Calculated properties

t-phase Hf0.5Zr0.5O2 (P42/nmc) with 18.8% Y (cation-site basis) and 4.69% compensating O vacancies (O-site basis), stress-free, one quasi-random Hf13Zr13Y6O61 cell by PBEsol (remark: not checked against measurements; the tetragonal cell is distorted, and is tetragonal only on average; nearer to cubic than to tetragonal) => average ion-clamped dielectric constant ε∞ 5.13
the reaction WO2I2* → WO2I* + I* on Si-terminated tetragonal WSi2(112) by rev-vdW-DF2 (remark: this method puts whole depositions too far uphill; the surface itself rearranges) => ΔE of reaction with adsorbates at infinite separation -0.98 eV
isolated neutral Mg–P diatomic system, lowest electronic state found by scalar-relativistic r²SCAN => energy gap between the two lowest electronic configurations found at 0.125 Å 0.69 eV, energy gap between the two lowest electronic configurations found at 0.15 Å 0.02 eV, energy gap between the two lowest electronic configurations found at 0.2 Å 0.39 eV, energy gap between the two lowest electronic configurations found at 0.25 Å 0.42 eV, energy gap between the two lowest electronic configurations found at 0.3 Å 0.56 eV, energy gap between the two lowest electronic configurations found at 0.35 Å 0.09 eV
α-quartz SiO2, chromium-for-silicon substitution (Cr_{Si}), charge +1, spin 1/2, about C2 symmetry, nucleus: Si with 4 O at 1.59 to 1.69 Å, 3.15 Å from the atom with the most spin, mean of 2 alike by PBEsol on HSE06 geometries => Voronoi spin population of the atom 0.005 electrons
gaseous GaCl2(OSiH3), name: dichloro(siloxo)gallium by binary-encounter-Bethe (BEB) theory on Hartree-Fock orbitals with an ωB97M-V threshold (remark: not checked against measurements) => total electron impact ionisation cross-section at 12 eV 0.126 Å², total electron impact ionisation cross-section at 15 eV 1.38 Å², total electron impact ionisation cross-section at 20 eV 4.58 Å², total electron impact ionisation cross-section at 30 eV 9.07 Å², total electron impact ionisation cross-section at 50 eV 12.7 Å², total electron impact ionisation cross-section at 70 eV 13.5 Å²
one Cl atom replacing one Si atom 0.5 Å under the Si-terminated (112) face of MoSi2 in its tetragonal form, Cl relaxes off the site by BEEF-vdW on rescaled rev-vdW-DF2 geometries (remark: the same calculation in rev-vdW-DF2 missed its lab check on pure metals) => incorporation energy of Cl in place of Si (Cl supplied by gaseous HCl minus ½ H2, displaced atom going to crystalline Si) -0.22 eV, E_segr from a like site at 4.4 Å depth to this site (negative if exothermic) -4.25 eV
the reaction Ru(acac)(CO)2* → Ru(acac)(CO)* + CO* on Ru(10-11), acac: acetylacetonate by RPBE//rev-vdW-DF2 (remark: only an estimate, as no saddle converged) => barrier height from the adsorbed reactant to the transition state 0.03 eV
polar tetragonal (P4mm) PbTiO3(001) slab between the (001) faces of two short-circuited platinum electrodes, 17 cation planes thick, ending in PbO, at -3% biaxial strain, fcc Pt strained to fit the film, abrupt single-domain model, planes counted from the interface that the polarization points away from by r²SCAN+rVV10 (remark: not checked against measurements) => out-of-plane polar cation–anion displacement in cation layer 7 0.66 Å, out-of-plane polar cation–anion displacement in cation layer 8 0.48 Å, out-of-plane polar cation–anion displacement in cation layer 9 0.66 Å, out-of-plane polar cation–anion displacement in cation layer 10 0.48 Å, out-of-plane polar cation–anion displacement in cation layer 11 0.66 Å, out-of-plane polar cation–anion displacement in cation layer 12 0.48 Å
Ce-doped antipolar orthorhombic Pbca ZrO2 with 6.25% of the cation sites occupied by Ce, clamped to the polar phase's (111) plane at 0% biaxial strain, in its own lowest orientation, one quasi-random Zr30Ce2O64 cell by HSE06 on r²SCAN+rVV10 geometries (remark: not checked against measurements) => calculated electronic band gap (counting any defect levels) 4.10 eV
tetragonal P42/nmc phase of Hf0.5Zr0.5O2 with Al (3.12% of cation sites) and Ga (3.12% of cation sites), charge-balanced by vacancies on 1.56% of the O sublattice, stress-free, one quasi-random Hf15Zr15AlGaO63 cell by r²SCAN+rVV10 (remark: the tetragonal cell is distorted, and is tetragonal only on average; the atoms moved further after the cell was relaxed, which leaves some stress) => ECN(Ga) 4.0, mean bond distance of Ga to its bonded neighbours 1.896 Å, ECN(O) 3.1, mean bond distance of O to its bonded neighbours 2.111 Å
product complex for the gas-phase protonolysis reaction Rh(CH2CHCH2)3 + HCl → Rh(CH2CHCH2)2Cl + CH3CHCH2, singlet by ωB97X-D3(BJ) => r(Rh–C) of the scissile bond 2.26 Å, Mayer bond index of the Rh-C bond that the reaction cleaves 0.89, r(H–Cl) of the scissile bond 3.95 Å, Mayer bond index of the H-Cl bond that the reaction cleaves 0.00, Rh–Cl distance (bond formed in the reaction) 2.40 Å, Rh–Cl Mayer BO (bond made in the reaction) 0.75
TiRuSi in Ima2, r2SCAN structure, axes c < a < b by HSE06 => average Fermi velocity 3.48 ×10⁵ m/s
vacuum-separated ZrO2 (101) slab containing 6 cation planes and constructed from the tetragonal structure (space group P42/nmc), indexed on a 3.6 × 3.6 × 5.2 Å cell, bare, doped with 2 Al for Zr and 1 O vacancy per 45 Å² cell, dopants in the outermost cation layer by r²SCAN+rVV10 (remark: this method missed its lab check; the doped film is only metastable with the dopants in the middle) => energy of segregation from the centre of the film (negative if exothermic) -0.670 eV per Al
Gd dopant on the Al sublattice at the (21-30)-plane 180° domain wall in wurtzite AlN, an IDB* with a kink every 2½ cells, whose step moves those kinks, charge 0, one defect per 82 Å² of wall by r²SCAN on r²SCAN+rVV10 geometries (remark: not checked against measurements; a deeper place may be missing) => domain-wall binding energy of the defect (positive = bound) 0.058 eV
a-InGaZnO (In:Ga:Zn = 1:1:2), O atom (bonded to 2 Ga and 1 Zn; 3.11 Å from the defect) at an O vacancy (charge 0; the missing O was bonded to 2 Ga and 1 Zn; nearest metals Ga at 1.5 Å, Ga at 1.8 Å, Ga at 3.2 Å, Zn at 3.3 Å and Zn at 3.4 Å) by r²SCAN (remark: not checked against measurements; a learned potential made the glass; includes a lasting rearrangement of the glass; with the core hole its sign may differ) => O 1s XPS binding energy shift (initial-state approximation) referenced to the mean of all O sites in the defect-free film 0.07 eV, O 1s binding energy shift in the initial-state approximation, relative to the same atom without the defect -0.24 eV
gaseous MoO(OH)2, name: dihydroxooxomolybdenum by ωB97M-V without VV10//ωB97X-D3(BJ) (remark: a ground state's spin is unsure) => dipole moment μ 1.37 D
an O vacancy with added 2 H near the interface of amorphous SiO2 on amorphous InGaZnO4 (model 2), 1.3 Å into the amorphous InGaZnO4 from interface 2 by r²SCAN (remark: one site in one model; one charge is only metastable; the glass itself may hold the carrier; the same calculation in HSE06 missed its lab check) => thermodynamic transition level ε(+2/0) relative to the valence band maximum of amorphous InGaZnO4 2.42 eV
adsorbed Ru monomer on a pseudomorphic Nb double layer on Ta(110) by RPBE (remark: not checked against measurements; the added element's arrangement is assumed) => minimum activation energy for surface diffusion by hopping 0.452 eV
a-InGaZnO (In:Ga:Zn = 3:1:2), O atom (bonded to 3 In and 1 Ga at 1.88 to 2.42 Å), defect-free, quenched sample 6 by LAK on r²SCAN geometries (remark: such values missed their lab check; a learned potential made the glass) => ¹⁷O quadrupole coupling C_Q (eQV_zz/h) 2.63 MHz
β-Si3N4, boron-for-silicon substitution adjacent to interstitial hydrogen (B_{Si}–H_{i}), charge -1, spin 1/2, about C1 symmetry, nucleus: N with 1 B at 1.62 Å and 2 Si at 1.73 Å, 2.35 Å from the atom with the most spin by HSE06 (remark: this charge is never the stable one) => smallest-magnitude principal value of the ¹⁴N hyperfine tensor 2.87 MHz, nitrogen-14 hyperfine interaction tensor eigenvalue with the middle absolute value 2.91 MHz, ¹⁴N HFC tensor principal value of greatest magnitude 14.9 MHz, core-polarization contribution to the ¹⁴N isotropic hyperfine coupling constant -3.78 MHz
Cu in Fm-3m, no. 225, slip by 1/6[11-2] on the (111) plane by LDA on r²SCAN geometries (remark: not checked against measurements) => unstable SFE with out-of-plane relaxation only 202 mJ/m², GSFE at full slip (normal relaxation only) 48.6 mJ/m²
Os2Al3-type Ru2Al3(001), Al termination, smooth bare surface, cut with its top layer 1.26 Å above the next (Ru) layer, primitive surface cell by r²SCAN => first interlayer spacing relaxation (negative if contracted) -7.5 %
vacuum-separated ZrO2 (110) slab containing 6 cation planes and constructed from the tetragonal structure (space group P42/nmc), indexed on a 3.6 × 3.6 × 5.2 Å cell, with 1 × (O replaced by 2 F) on each face per 26 Å² cell by r²SCAN+rVV10 (remark: not checked against measurements; it may have no barrier to the lower form; only metastable) => surface energy γ (mean of both faces, relative to the crystal and free HF and H2O at 0 K) 0.48 J m-2, E_rel w.r.t. bulk monoclinic P21/c, HF(g) and H2O(g) at 0 K 192.5 meV per cation, reaction energy relative to the bare film per O replaced by 2 F, consuming HF and releasing H2O (negative if favorable) -2.739 eV, excess energy over the most stable geometry identified for the same slab 119 meV per cation, magnitude of the vacuum potential step across the slab 0.05 eV, ionisation potential shift relative to the clean slab (measured from the bulk valence band maximum, averaged over the two faces) 0.42 eV
clean GaP(001)-2×4 with mixed dimers, reaction As4(g) → As4* (adsorption of a growth species), 2.36 nm² cell by rev-vdW-DF2//r²SCAN+rVV10 (remark: not checked against measurements) => adsorption energy (negative if bound) -0.83 eV